First-principles data

crystal  symmetry  method  remark  energy per atom referenced to the P21/m structure [meV atom⁻¹]
MoO$_3$  #63  rSCAN  doubtful: it includes the strain energy of another functional's geometry  19.91
NaOH  #57  r²SCAN+D4  -  -9.95
Mg$_3$ZnO$_4$  #166  rigid-ion Morse (force field)  -  -0.08
NbW  #65  TPSS  doubtful: it includes the strain energy of another functional's geometry  2.30
MoAg  #166  EAM (force field)  doubtful  -2.97
CoFe  R-3m  MEAM (force field)  -  -18.72
BaSb$_2$  #205  PET-OMat-S (machine-learned potential)  -  471.9
LiV$_2$O$_4$  #10  MACE-MPA-0 (machine-learned potential)  -  7.92